DFT results

With r²SCAN+rVV10, we obtain for the reaction F* + H* → HF(g) (recombinative desorption) at two top atoms that face each other across a trough (Si-F and Ge-H) on otherwise H-covered Si(110) (1.25 nm² cell) (remark: the saddle may be that of another motion) a zero-point correction to the activation barrier of 0.00 eV.

Calculations on the reaction O-SiH3* + H2Se → O-SiH2(SeH)* + H2 (co-reactant's ligand exchange; following O-H* + SiH3(NiPr2) → O-SiH3* + HNiPr2; the grafted Si is bonded to one O of the surface) on α-cristobalite SiO2(101) with 4.9 single silanols per nm² (1.63 nm² cell) with r²SCAN+rVV10 yield a zero-point correction to the activation barrier (from the adsorbed state) of 0.02 eV, a zero-point correction to the transition-state energy (relative to the separated reactants) of 0.06 eV, a zero-point correction to the adsorption energy before reaction of 0.04 eV and a zero-point correction to the reaction energy (from the separated reactants to the separated products) of -0.08 eV.

With r²SCAN+rVV10, we obtain for the ligand transfer F* + TiCl4 → Cl* + TiFCl3, which hands Cl to a top Ga atom (originally bonded to 5 F) on a-GaF3 (1.39 nm² surface cell) (remark: a ligand has nearly transferred in the adsorbed state; one site of one small amorphous model; the saddle may be that of another motion) a zero-point correction to the activation barrier (from the adsorbed state) of -0.02 eV.

Calculations on the reaction SiH2Cl2(g) + H* → SiH2Cl* + HCl(g) (exchange with a surface group; the molecule's Cl atom bonds to the surface group's H atom, and the rest of the molecule stays on the surface) at a surface Ga atom on H-covered GaN(0001) (H on three top atoms in four, 1.05 nm² cell) with r²SCAN+rVV10 yield a zero-point correction to the activation barrier (from an intermediate) of -0.09 eV, a zero-point correction to the transition-state energy (relative to the separated reactants) of -0.07 eV, a zero-point correction to the adsorption energy before reaction of 0.02 eV and a zero-point correction to the reaction energy (from the separated reactants to the separated products) of -0.06 eV.

With r²SCAN+rVV10, we obtain for the reaction C(CH3)3* → H* + CH2C(CH3)2(g) (β-hydride elimination; the group's β H atom goes to a surface As atom that is two bonds from its site) at the two atoms of one dimer (As-C(CH3)3 and bare As) on otherwise clean AlAs(001)-c(4×4)β (the block's central dimer, A_cell = 1.28 nm²) (remark: the saddle covers only part of the step) a zero-point correction to the activation barrier of -0.23 eV.

Calculations on the etch step H2O2(g) → H2O (near the surface, with no covalent bond to it) + O (on the site's own Si and its neighbour Si), with the surface's Si-Si (the named bond) parted (the first reaction of H2O2 near the Si-Si chain bond of (*Si)(*SiH)2SiH) on Si(110), with one H on each top Si atom (1.25 nm² cell) with r²SCAN+rVV10 yield a zero-point correction to the activation barrier (from the adsorbed state) of -0.05 eV, a zero-point correction to the transition-state energy (relative to the separated reactants) of -0.03 eV, a zero-point correction to the adsorption energy before reaction of 0.02 eV and a zero-point correction to the reaction energy (from the separated reactants to the product) of 0.04 eV.

Calculations on the reaction O-H* + GaCl3 → O-GaCl2* + HCl (first ligand exchange) on rutile SnO2(110), hydroxylated with 4.7 terminal OH/nm² and 4.7 bridging OH/nm² (1.29 nm² surface cell) with r²SCAN+rVV10 (remark: other bonds change too; sensitive to the slab's thickness) yield a zero-point correction to the activation barrier (from the adsorbed state) of -0.14 eV and a zero-point correction to the adsorption energy before reaction of 0.03 eV.

With r²SCAN+rVV10, we obtain for the reaction BCl2* + H* → BCl* + HCl(g) (elimination from an adsorbed fragment; the group's Cl leaves with the other site's H, and its B atom bonds to that site) at the two atoms of one dimer (Ge-BCl2 and Ge-H) on Ge(001)-(2×1) with all other surface sites capped by H (2.56 nm² surface cell) a zero-point correction to the activation barrier of -0.10 eV.

Calculations on the etch step CHF3(g) → CF2 (near the surface, with no covalent bond to it) + F (on 1 Hf) + H (on 1 O) (CHF3 breaking its C-F bond) on bare (-111) surface of monoclinic HfO2 (1.31 nm² surface cell) with r²SCAN+rVV10 (remark: other bonds change too) yield a zero-point correction to the activation barrier (from the adsorbed state) of -0.18 eV and a zero-point correction to the transition-state energy (relative to the separated reactants) of -0.15 eV.

With r²SCAN+rVV10, we obtain for the ligand transfer F* + Si(CH3)3(OCH3) → OCH3* + SiF(CH3)3, which hands OCH3 to a top Zn atom (originally bonded to 4 F and 1 O) on fluorinated (10-10) facet of wurtzite-phase ZnO carrying 11.9 F per square nanometre (1.34 nm² surface cell) (remark: the surface is metastable, as it has a lower form) a zero-point correction to the activation barrier (from the adsorbed state) of -0.01 eV, a zero-point correction to the transition-state energy (relative to the separated reactants) of -0.02 eV, a zero-point correction to the adsorption energy before reaction of 0 eV and a zero-point correction to the reaction energy (from the separated reactants to the separated products) of 0.00 eV.

Calculations on the ligand transfer O* + TiF4 → O-TiF3* + F*, which hands F to a top Al atom (originally bonded to 3 O) on adsorbate-free amorphous Al2O3 (1.11 nm² surface cell) with r²SCAN+rVV10 (remark: one patch of a glass that a learned potential made) yield a zero-point correction to the activation barrier (from the adsorbed state) of -0.02 eV, a zero-point correction to the transition-state energy (relative to the separated reactants) of 0.03 eV and a zero-point correction to the adsorption energy before reaction of 0.05 eV.

Calculations on the reaction N-H* + BEt3 → N-BEt2* + C2H6 (first ligand exchange) on NH2/NH-terminated β-Si3N4(0001) (6.0 and 6.0 nm⁻², respectively) (1.50 nm² supercell) with r²SCAN+rVV10 yield a zero-point correction to the activation barrier (from the adsorbed state) of -0.15 eV, a zero-point correction to the transition-state energy (relative to the separated reactants) of -0.05 eV, a zero-point correction to the adsorption energy before reaction of 0.10 eV and a zero-point correction to the reaction energy (from the separated reactants to the separated products) of 0.03 eV.